Computed values

r²SCAN+rVV10 gives amorphous arsenic-tellurium-selenium (31 at.% As, 17 at.% Te and 52 at.% Se) (remark: a learned potential made the glass) a harmonic heat capacity (500 K) of 0.285 J/(g K) and a harmonic heat capacity (600 K) of 0.287 J/(g K).
r²SCAN+rVV10 predicts that amorphous Si74Ba15B11 oxide (remark: a learned potential made the glass) has a harmonic heat capacity (500 K) of 0.774 J/(g K) and a harmonic heat capacity (600 K) of 0.824 J/(g K).